Calculated properties

Task: estimate the r2SCAN ΔSCF on r2SCAN+rVV10 geometries result for a C atom (in a molecule with no bond to the surface; bonded to H, 2 C and Zr; one of 5 alike) of intact adsorbed ZrCp(NMe2)3 on (101) surface of α-cristobalite SiO₂ bearing 2.4 trimethylsiloxy and 2.4 OH groups per square nanometer (adsorbate coverage of 0.61 per nm²) (remark: not checked against measurements; one of several forms of this termination).
Answer: C 1s ΔBE relative to C bonded to H, 2 C and Zr in gaseous CpZr(NMe2)3 -0.72 eV, initial-state part of the C 1s shift (relative to C bonded to H, 2 C and Zr in gaseous ZrCp(NMe2)3) -0.09 eV and final-state (screening) part of the C 1s shift (relative to C bonded to H, 2 C and Zr in gaseous ZrCp(NMe2)3) -0.63 eV

Q: What does ωB97M-V/SMD//B3LYP-D4 give for Ti–N bond cleavage in Ti(OH)₃-NH₂ (a cluster model of an oxidized titanium nitride surface) by HF in aqueous solution (with 3 extra explicit water molecules and 1 M etchant, route where the new group first attaches to the metal) (remark: this method missed its lab check; the metal has fewer neighbors than in many solids, so may react far more easily than its film; the metal may hold too few waters; ωB97M-V's barriers on metals are below measured ones)?
A: The ΔE‡_elec(gas) contribution to ΔG‡ (25 °C) is 26.2 kJ/mol, the solvation contribution to the Gibbs free energy of activation (implicit solvent, 25 °C) is 9.6 kJ/mol, the ZPE part of the Gibbs barrier (25 °C) is -3.8 kJ/mol, the thermal enthalpy contribution to ΔG‡ at 25 °C is -1.4 kJ/mol and the entropic contribution (−TΔS‡) to the Gibbs free energy of activation at 25 °C is 2.3 kJ/mol.

Task: estimate the PBE0-D3(BJ)/SMD//B3LYP-D4 result for the aqueous oxidation of the Si-Si bond of SiF3-Si(GeH3)3 (a cluster model of SiGe) by HO2⁻ (3 further explicit waters, etchant at 1 mol/L, multistep oxidation) (remark: this method missed its lab check; another path, with a much lower barrier, may be taken instead).
Answer: largest free energy barrier at 25 °C measured from the reactants or any preceding minimum 31.9 kJ/mol and log10 k (Eyring, per bond, k in s⁻¹, 25 °C, 1 M etchant) 7.2

Q: What does r2SCAN+rVV10//rev-vdW-DF2 give for scission of surface-bound CH₂CCHC into surface-bound CH₂C and CHC on Ir(111) predosed with O to 3.9 atoms/nm² (lateral cell area: 1.03 nm²) (remark: not checked against measurements)?
A: The reaction energy with each species adsorbed separately is 0.45 eV.

Q: What does r2SCAN+rVV10 give for the band of the C-H stretch of CH bonded to two C and Pt (the lower in wavenumber of 2 such; one mode per cell) at the reacting site after the step Pt(MeCp)Me3 → Pt(MeCp)Me2* + Me* on Ru(0001), with a quarter layer of O in hcp hollows (2×2) (1.0 nm² cell) (remark: the product may have lower forms)?
A: The mean bond distance of the stretching bonds is 1.095 Å and the bond-parallel Cartesian force constant k_∥ between the two bonded atoms is 29.2 eV/Å².

Q: What does DD-r2SCAN give for Feᵢ in α-Al₂O₃ (space group R3̄c) (total magnetization (μB): 2 for q = +4, 1 for q = +3) (remark: an unsure charge correction; such values missed their lab check)?
A: The vertical PL energy, conduction band electron captured by the defect at q = +4 is 8.12 eV and the E_opt (vertical), hole photoionization to the valence band from charge +4 is 2.03 eV.

Q: What does HSE06 on r2SCAN geometries give for Na interstitial at the Te-core 30° Shockley partial dislocation in CdTe (space group F4̄3m) (b = 1/6⟨112⟩, ξ ∥ ⟨110⟩, slip plane (111), lowest-energy core configuration found, one defect every 18.5 Å along the line) (remark: the same calculation in r2SCAN missed its lab check in Si; includes the potential of a charged line, which depends on the cell)?
A: The binding energy to the dislocation (positive = attractive) at a Fermi level 0.82 eV above the VBM is 0.83 eV and the binding energy to the dislocation (positive = attractive) at a Fermi level 1.46 eV above the VBM is 0.83 eV.

Q: What does DFT-r2SCAN give for AlAs (F-43m) with a substitutional silicon concentration of 1.4×10²¹ cm⁻³ (6.25% of the arsenic sublattice) (neutral dopants on a regular lattice, r2SCAN cell of the dopant-free crystal, SOC off) (remark: the same calculation in HSE06 missed its lab check; the mass is rough, as the band is strongly mixed)?
A: The free-hole optical mass m_opt is 0.564 mₑ and the ħω_p is 1.83 eV.

Q: What does r2SCAN+rVV10 give for the etch step (*N)SiF3 + PF3(g) → *N(PF2) + SiF4(g) (PF3 breaking the last Si-N back bond; once the site has reacted with 2 HF) on β-Si3N4(0001) with 6.0 NH2 and 6.0 NH per nm² (1.50 nm² cell)?
A: The ZPE correction to the activation energy from the adsorbed state is -0.03 eV, the ZPE correction to the transition-state energy relative to the separated reactants is -0.01 eV, the vibrational zero-point correction to ΔE_ads of the unreacted molecule is 0.02 eV and the change in zero-point energy from isolated reactants to isolated products is 0.00 eV.

Task: estimate the harmonic transition-state theory on r2SCAN+rVV10//rev-vdW-DF2 result for the decomposition of Si₂H₆* to SiH₃SiH₂* + H* over silicon-terminated NbSi₂(101̄2) with preadsorbed bromine (6.5 atoms/nm²) (lateral cell area: 1.53 nm²) (remark: the same calculation in rev-vdW-DF2 missed its lab check on clean surfaces' barriers; the saddle has no imaginary mode on a rigid slab; the surface itself rearranges; any barrier to entering the layer is left out; DFT didn't follow the whole path).
Answer: log10 γ (reaction probability per gas-phase collision with the surface, no blocking by the layer, 300 °C) -7.9

Q: What does RPBE give for diffusion of the pair of substitutional Ag and a vacancy on Ru sites along the Σ3 (111)[1-10] symmetric tilt grain boundary in CsCl-type RuAl (remark: not checked against measurements)?
A: The segregation energy referenced to the identical defect in bulk RuAl (negative values favor segregation) is -1.17 eV.

Q: What does DFT-r2SCAN give for in-plane Re diffusion in the Σ5 (210)/[001] symmetric tilt GB of BCC Mo (remark: this method missed its lab check; may depend on the cell's width)?
A: The segregation energy from the Mo lattice interior, most stable bulk site as reference (negative = stable segregation) is -0.30 eV.